Computed values

When RhH(CO)4(ads) → Rh(CO)4(ads) + H(ads) on Rh(111) at a NH precoverage of 6.0 nm⁻² (simulation cell of 1.01 nm² in the surface plane) is calculated with optB88-vdW//rev-vdW-DF2 (remark: the same calculation in rev-vdW-DF2 missed its lab check on clean surfaces' barriers; a bond is so stretched that an adsorbate may be little more than its pieces; the layer rearranges into a higher form than its reference, and a lower one may exist; an adsorbed state may be short-lived; it may split as it lands; the top lies below the separated reactants or products), the activation barrier from the adsorbed reactant is -0.06 eV.
We ran r2SCAN+rVV10//rev-vdW-DF2 on Hf(NH2)Br3(a) → HfBr3(a) + NH2(a), HfN(100), Hf/N termination (remark: the same calculation in rev-vdW-DF2 missed its lab check) and found that its activation barrier from the adsorbed reactant is 1.57 eV.
We ran r2SCAN+rVV10//rev-vdW-DF2 on the reaction CH3CH2OH* → CH2CH2OH* + H* on Mo(110) precovered with 1.8 CH2CHCHCH2 per nm² (1.12 nm² cell) (remark: the same calculation in rev-vdW-DF2 missed its lab check on clean surfaces' barriers; the layer has a lower arrangement that the search missed) and found that its activation barrier from the adsorbed reactant is 0.78 eV, its reverse activation barrier from the separately adsorbed products is 1.54 eV and its energy of the transition state less that on the clean surface, both relative to the gas is 0.27 eV.
When EtCp–SiH bond scission in adsorbed cyclo[C(CH2CH3)(SiH)CHCHCHCH] on Co/Si-terminated CoSi2(110) (both fragments adsorbed) is calculated with rev-vdW-DF2 (remark: this method missed its lab check), the activation barrier from the adsorbed reactant is 0.57 eV.
When the reaction Ir(C2H4)2(Cp)* → Ir(cyclo[CCHCHCHCH])(C2H4)2* + H* on Ir(111) precovered with 5.6 NH per nm² (simulation cell of 1.61 nm² in the surface plane) is calculated with rev-vdW-DF2 (remark: this method missed its lab check on clean surfaces' barriers; the layer rearranges into a lower form than its reference; counts from the reactant's rearranged layer; the search may have missed a lower arrangement of the layer), the activation barrier from the adsorbed reactant is 0.65 eV.
When the elementary step RuF5* → RuF4* + F* on the Al termination of RuAl(100) at 14.9 nm⁻² H precoverage (simulation cell of 1.07 nm² in the surface plane) is calculated with RPBE//rev-vdW-DF2 (remark: the layer rearranges into a higher form than its reference, and a lower one may exist), the activation barrier from the adsorbed reactant is 0.50 eV.
We ran optB88-vdW//rev-vdW-DF2 on the elementary step AlClF2* + * → AlF2* + Cl* on NiAl(100) with Al termination (remark: the same calculation in rev-vdW-DF2 missed its lab check) and found that its activation barrier from the adsorbed reactant is 0.28 eV and its energy of the transition state relative to the gas-phase reactant is -2.52 eV.
We ran r2SCAN+rVV10//rev-vdW-DF2 on the elementary step SiCl4* → SiCl3* + Cl* on the Si termination of Mo3Si(110) at 5.9 nm⁻² I precoverage (simulation cell of 1.35 nm² in the surface plane) (remark: the same calculation in rev-vdW-DF2 missed its lab check on clean surfaces' barriers; the layer rearranges into a higher form than its reference, and a lower one may exist; DFT didn't follow the whole path) and found that its activation barrier from the adsorbed reactant is 2.90 eV and its energy of the transition state relative to the gas-phase reactant is 2.56 eV.
When the reaction CH3OH* → CH3* + OH* on Ru(10-15) precovered with 1.2 dmbd per nm² (1.69 nm² cell, dmbd: 2,3-dimethylbutadiene) is calculated with r2SCAN+rVV10//rev-vdW-DF2 (remark: the same calculation in rev-vdW-DF2 missed its lab check on clean surfaces' barriers), the activation barrier from the adsorbed reactant is 1.34 eV, the reverse activation barrier from the separately adsorbed products is 2.99 eV and the energy of the transition state relative to the gas-phase reactant is 0.24 eV.
We ran optB88-vdW//rev-vdW-DF2 on CH3CH2CH2CH* → CH3CH2CH2C* + H* on Pt(111) (remark: the same calculation in rev-vdW-DF2 missed its lab check) and found that its activation barrier from the adsorbed reactant is 0.26 eV.
When the reaction AlH2(N(CH3)2)* → AlH(N(CH3)2)* + H* on Al-terminated D023-ZrAl3(110) is calculated with rev-vdW-DF2 (remark: this method missed its lab check), the activation barrier from the adsorbed reactant is 0.27 eV and the energy of the transition state relative to the gas-phase reactant is -2.25 eV.
We ran RPBE//rev-vdW-DF2 on the reaction Cu(dmap)2* → Cu(CH3N(CH3)CH2C(CH3)O)(dmap)* + H* on Al-terminated θ-CuAl2(001) (dmap: 1-dimethylamino-2-propoxide) (remark: a bond is so stretched that an adsorbate may be little more than its pieces; the barrier may be too low, as DFT didn't follow the whole path; the barrier may be far too high, as the path may not begin at the reactant's lowest pose) and found that its activation barrier from the adsorbed reactant is 1.34 eV.